| Formula | Space group | Case | Functional | Remark | Result |
|---|---|---|---|---|---|
| Sn adatom on a free-standing InSe monolayer containing a single top-layer Se vacancy | - | - | r2SCAN+rVV10 | this method missed its lab check | E_bind at the most favourable binding site, free-atom reference, positive when bound 3.02 eV; transition-state energy for penetration relative to the free atom -0.21 eV; relative energy of the deepest site (zero: Sn atom in its bulk) 0.37 eV; energy of the penetration transition state referenced to bulk Sn 3.18 eV; relative energy of the deepest site (zero: adatom on pristine sheet) -1.79 eV; energy relative to an adatom on the pristine sheet at the transition state for passing through 1.02 eV |
| single Y adatom on a free-standing h-BN monolayer containing a single B vacancy | - | - | rev-vdW-DF2 on r2SCAN+rVV10 geometries | the same calculation in r2SCAN+rVV10 missed its lab check | E_bind at the most favourable binding site, free-atom reference, positive when bound 11.53 eV; transition-state energy for penetration relative to the free atom -8.17 eV; relative energy of the deepest site (zero: adatom on pristine sheet) -10.96 eV; energy relative to an adatom on the pristine sheet at the transition state for passing through -7.59 eV |
| one Ru atom on free-standing monolayer 1H-WS2 with a vacancy of one W and all its six S neighbours | - | - | RPBE on r2SCAN+rVV10 geometries | the same calculation in r2SCAN+rVV10 missed its lab check; the empty opening is metastable | E_bind at the most favourable binding site, free-atom reference, positive when bound 7.01 eV; relative energy of the deepest site (zero: adatom on pristine sheet) -5.09 eV |
| Cu | Fm-3m | Si-O pair (Si on Cu's site and interstitial O), 108-site supercell, 3.28 Å apart, sharing 3 host neighbours, O beside 6 Cu | DFT (r2SCAN) | not checked against measurements | binding energy Eb (positive values indicate an attractive interaction) -0.090 eV |
| 1T-HfS2 monolayer, free-standing, with one top-side S point vacancy and one Co atom | - | - | HSE06+rVV10 on r2SCAN+rVV10 geometries | the same calculation in r2SCAN+rVV10 missed its lab check | E_bind at the most favourable binding site, free-atom reference, positive when bound 3.22 eV; transition-state energy for penetration relative to the free atom -1.49 eV; relative energy of the deepest site (zero: adatom on pristine sheet) -0.54 eV; energy relative to an adatom on the pristine sheet at the transition state for passing through 1.19 eV |
| one V atom on free-standing monolayer 1H-MoS2 with a 21.8° tilt boundary of pentagons and heptagons, with S-S bonds | - | - | rev-vdW-DF2 on r2SCAN+rVV10 geometries | the same calculation in r2SCAN+rVV10 missed its lab check | E_bind at the most favourable binding site, free-atom reference, positive when bound 7.31 eV; transition-state energy for penetration relative to the free atom -5.05 eV; relative energy of the deepest site (zero: adatom on pristine sheet) -4.66 eV; energy relative to an adatom on the pristine sheet at the transition state for passing through -2.40 eV |
| single Au atom on freestanding 1H-WS2 monolayer with one S vacancy in the top S layer | - | - | rev-vdW-DF2 on r2SCAN+rVV10 geometries | the same calculation in r2SCAN+rVV10 missed its lab check | E_bind at the most favourable binding site, free-atom reference, positive when bound 2.62 eV; transition-state energy for penetration relative to the free atom 3.98 eV; relative energy of the deepest site (zero: adatom on pristine sheet) -1.80 eV; energy relative to an adatom on the pristine sheet at the transition state for passing through 4.80 eV |
| single Ga atom on free-standing graphene with a three-atom vacancy | - | - | HSE06+rVV10 on r2SCAN+rVV10 geometries | the same calculation in r2SCAN+rVV10 missed its lab check | E_bind at the most favourable binding site, free-atom reference, positive when bound 5.39 eV; relative energy of the deepest site (zero: adatom on pristine sheet) -4.39 eV |